Calculated properties

GaN, (Cd_{Ga}–P_{N}) defect complex, charge 0, spin 1/2, about Cs symmetry, nucleus: Ga with 3 N at 1.92 to 1.94 Å and 1 P at 2.22 Å, 2.22 Å from the atom with the most spin, mean of 2 alike by r2SCAN on HSE06 geometries (remark: the isotropic part lacks core polarization; in a test radical the isotropic part was over 25% off the all-electron value) => isotropic ⁶⁹Ga hyperfine coupling a -53.2 MHz, axial ⁶⁹Ga hyperfine coupling b (A∥ = a + 2b) 1.04 MHz
monoclinic Ga₂O₃, (Be_{Ga}–Ge_{Ga}) defect complex, charge +1, spin 1/2, on the Ga site with 4 O at a mean 1.84 Å and the Ga site with 4 O at a mean 1.84 Å, about C1 symmetry, nucleus: Ga with 6 O at 1.91 to 2.09 Å, 2.09 Å from the atom with the most spin by r2SCAN on HSE06 geometries (remark: the isotropic part lacks core polarization; in a test radical the isotropic part was over 25% off the all-electron value) => isotropic ⁶⁹Ga hyperfine coupling a -53.1 MHz, axial ⁶⁹Ga hyperfine coupling b (A∥ = a + 2b) -1.17 MHz